Simulation summary

Compound & Symmetry & Method & c-axis resistivity–mean free path product [10⁻¹⁶ Ω m²] \\
\hline
LaZnGa & P4/nmm & r2SCAN meta-GGA & 54.68 \\